crystal & space group & method & result \\
\hline
Ag2MgZn2 & P4/mbm & r2SCAN & mean Bader basin volume (Mg) 7.8 Å³; mean Bader basin volume (Ag) 21.8 Å³; mean Bader basin volume (Zn) 16.5 Å³ \\
CdCl2-type nickel(IV) oxide & - & r²SCAN+U+rVV10 & hole mass (in the ab plane) 2.0 m_e; hole mass (along c) 2.2 m_e \\